Calculated properties

| Formula | Case | Method | Remark | Greatest depth of the F (below the host's highest atom, negative above it) [Å] | Closest approach of the projectile to any Br atom [Å] | Closest approach of the projectile to any Si atom [Å] | Greatest recoil energy of any of the slab's Si atoms [eV] | Greatest recoil energy of any of the slab's Br atoms [eV] |
|---|---|---|---|---|---|---|---|---|
| (2×1)-reconstructed silicon (100) surface with one bromine atom bonded to each dimer atom | one impact of a neutral 5 eV F atom, normal-incidence trajectory, lateral offset 0.93 Å from Br (2.1 Å above top) and 0.70 Å from Si (at top), T = 0 K | r²SCAN molecular dynamics | one trajectory, not a mean | -2.84 | 1.52 | 2.97 | 0.08 | 1.73 |